Simulation summary

PBE0-D3(BJ) run on gas-phase reaction GaCl2(hmds) → GaCl2 + hmds, hmds: bis(trimethylsilyl)amido (remark: not checked against measurements) finished: BDE_298 = 370.7 kJ/mol, reaction entropy at a temperature of 298 K and a pressure of 1 bar = 209 J/(mol K)
PBE0-D3(BJ) run on the gas-phase reaction Zr(nPr)(NMe2)3 → Zr(NMe2)3 + nPr (remark: not checked against measurements) finished: BDE_298 = 277.2 kJ/mol, reaction entropy at a temperature of 298 K and a pressure of 1 bar = 191 J/(mol K)